Simulation summary

Formula & Symmetry & System & Theory & Result \\
\hline
Mo3 Se6 Te2 W1 & #156 & - & r2SCAN and r2SCAN+rVV10 & highest infrared-active longitudinal optical mode frequency 350 cm⁻¹ \\
neodymium scandium oxide (NdScO3) & #62 & 300 K & r2SCAN meta-GGA & κL along a in a single 100 nm grain 3.0 W/m·K; lattice thermal conductivity along the b axis within a single 100 nm grain 3.2 W/m·K; κL along c in a single 100 nm grain 3.3 W/m·K \\